DFT results

According to PBE, the NaAlAsI (110) surface [Fmmm] (film 5.9 angstroms in thickness) has a mean NN distance of 2.622 Å, a geometric slab thickness excluding atomic radii of 5.046 Å and a minimum interatomic distance of 2.335 Å.
According to PBEsol, the W<sub>6</sub>C<sub>5</sub> (010) surface [C2/m] (film 9.1 angstroms in thickness) has a mean NN distance of 2.106 Å, a geometric slab thickness excluding atomic radii of 7.684 Å and a minimum interatomic distance of 2.023 Å.
According to PBE, Sn<sub>3</sub>GeO<sub>8</sub> [C2/m] (remark: doubtful: it includes the strain energy of another functional's geometry) has a formation enthalpy of -1.5 eV per atom.
According to PBEsol, As substituting for O (next to 1 Ti) in Ba2ZrTiO6 [P4mm] (1 in 24) has a lattice constant a of 5.753 Å, a unit cell dimension c of 4.278 Å, an average nearest-neighbor distance at the doped site of 2.395 Å and a ΔV<sub>atom</sub>/V<sub>atom</sub> of 3.464 %.
At the PBEsol level, neutral V<sub>Sr</sub> in SrCaF<sub>4</sub> [P4/mmm] (48-atom cell, μ<sub>i</sub> = μ<sub>i</sub>(pure element)) shows a ΔE<sub>f</sub> of 13.8 eV.
According to PBE, CuNbO<sub>3</sub> [C2/m] has a minimum interatomic distance of 1.855 Å.
At the r2SCAN level, Y<sub>Zr</sub> in HfZrO<sub>4</sub> [I4<sub>1</sub>/a] (1-in-4 replacement) shows a net magnetic moment of the simulation cell (spin only) of 1 μ_B and a maximum local spin moment of 0.121 μ_B.
At the PBE level, neutral V<sub>S</sub> (site 3 of 5) in Cd<sub>4</sub>HgS<sub>5</sub> [Cm] (30-atom supercell) shows a mean outward displacement of first-shell atoms from the defect site of -0.174 Å and a maximum atomic displacement in the host lattice of 1.326 Å.
According to PBEsol, a neutral Sn vacancy (site 2 of 2) in Sn2Si7C [P1] (30-atom cell) has a mean outward displacement of first-shell atoms from the defect site of -0.624 Å and a maximum atomic displacement in the host lattice of 1.309 Å.
According to LDA, the Ga<sub>3</sub>As<sub>2</sub>Bi (100) surface [I-4m2] (film 8.5 angstroms in thickness) has an ionization potential of 4.5 eV.
According to r2SCAN, K<sub>2</sub>Na<sub>2</sub>H<sub>4</sub>Se<sub>3</sub>S [Cm] has a cell volume per atom of 23 A^3/atom.
At the PBE+D3(BJ) level, 1T-VTe<sub>2</sub> [P-3m1] shows a magnetic moment per atom of 0.2 μB/atom.
According to PBE, Ge_Al in a sheet of AlCl3 (x_Ge = 12.5%) has a vertical distance between the top and bottom atoms of 2.791 Å, an average nearest-neighbor distance at the 6-coordinate dopant site of 2.489 Å and a relative variation of the area per atom of 1.624 %.
At the r2SCAN+D3(BJ) level, neutral V<sub>C</sub> in Ta<sub>2</sub>CN [P3m1] (36-atom supercell) shows a density of electronic states g(E) within roughly 0.4 eV on either side of the Fermi level of 0.443 states/eV per atom.
According to SevenNet-0 (machine-learned potential), neutral Al<sub>As</sub> in Ti<sub>4</sub>AlC<sub>2</sub>As [P-6m2] (32-atom cell, μ<sub>i</sub> = μ<sub>i</sub>(pure element)) has a ΔE<sub>f</sub> of 0.5 eV.
According to PBEsol, the MgCd<sub>2</sub>O<sub>3</sub> (10-10) surface [P-3m1] (film 8.4 angstroms in thickness) has a γ<sub>surf</sub> of 2.2 J/m^2.
In the lab, NaCrS2 (R-3m) shows an ordered moment of 2.48 μB (for Cr, powder neutron diffraction). At the LDA level, O3-type NaCrS2 [R-3m] shows a maximum local spin moment of 3.219 μ_B.
According to r2SCAN, neutral V<sub>Si</sub> in Ge<sub>3</sub>Si [P-6m2] (32-atom supercell) has a calculated HOMO-LUMO energy gap ΔE<sub>HL</sub> of 0.000 eV.
According to SevenNet-l3i5 (machine-learned potential), Sn<sub>2</sub>TiSiO<sub>8</sub> [Immm] has a cell volume per atom of 11 A^3/atom.
According to PBEsol, neutral V<sub>Pb</sub> in Pb<sub>2</sub>AlNbO<sub>6</sub> [P4/mmm] (30-atom supercell) has a mean outward displacement of first-shell atoms from the defect site of 0.044 Å and a maximum atomic displacement in the host lattice of 0.481 Å.
Measurements on GaP (F-43m) find an ionisation energy of 6 eV (approximate). At the PBE level, the GaP (0001) surface [R-3m] (film 6.4 angstroms in thickness) shows an ionization potential of 4.9 eV.
According to HSE06@PBE, a sheet of PtO2 [P63mc] (4 layers) (remark: doubtful) has an EA of 5.1 eV.
At the PBEsol level, YSc<sub>3</sub>Pt<sub>4</sub>Bi<sub>4</sub> [P-43m] shows a formation enthalpy of -1.0 eV per atom.
According to PBEsol, the Ca<sub>3</sub>MnO<sub>4</sub> (010) surface [C2/m] (film 5.0 angstroms in thickness) has a mean NN distance of 2.095 Å, a geometric slab thickness excluding atomic radii of 3.324 Å and a minimum interatomic distance of 1.902 Å.
According to r2SCAN, neutral V<sub>Ti</sub> in ZrTiSi<sub>4</sub> [Amm2] (30-atom cell, μ<sub>i</sub> = μ<sub>i</sub>(pure element)) has a ΔE<sub>f</sub> of 3.0 eV.
According to PBEsol, Mn<sub>Co</sub> in YCo<sub>2</sub>B<sub>2</sub> [I4/mmm] (1-in-10 replacement) has a density of electronic states g(E) within roughly 0.4 eV on either side of the Fermi level of 0.444 states/eV per atom.
According to PBE, neutral V<sub>N</sub> in HfZrN<sub>2</sub> [I4<sub>1</sub>/amd] (32-atom cell, μ<sub>i</sub> = μ<sub>i</sub>(pure element)) has a ΔE<sub>f</sub> of 3.1 eV.
At the PBE level, a (001) film of YSb (about 12 Å thick) shows an electron work function of 4.1 eV.
Experiment gives KCl (Fm-3m) an ionisation energy of 8.72 eV (photoelectric threshold). According to HSE06@PBE, the B2 KCl (110) surface (film 10.9 angstroms in thickness) has an ionization potential of 6.6 eV.
According to HSE06@PBE, the BiPO<sub>4</sub> (001) surface [Cmcm] (film 14.4 angstroms in thickness) has a calculated min. direct gap of 5.312 eV.
According to PBE, the Pt<sub>2</sub>AgCu<sub>4</sub>Al<sub>3</sub> (010) surface [Cm] (film 8.4 angstroms in thickness) has an electron work function of 4.6 eV.
At the PBE level, neutral V<sub>Si</sub> (next to 3 Mo, 5 Si and 2 W) in W<sub>2</sub>MoSi<sub>6</sub> [C2/m] (27-atom supercell) shows a mean outward displacement of first-shell atoms from the defect site of -0.021 Å and a maximum atomic displacement in the host lattice of 0.115 Å.